DFT results

## ordered Sn$_{0.125}$Si$_{0.875}$ in I-42m, #121
DFT (PBE) results
net spin moment: 0.00 μB per atom

## MnCsCl$_{4}$ in R-3, #148
DFT (PBE) results
net spin moment: 0.67 μB per atom